Computed values

compound  space group  theory  remark  highest-frequency Γ mode without LO–TO splitting [cm^-1]
tetragonal ZrMg2Ga  #139  HSE  without LO-TO splitting  309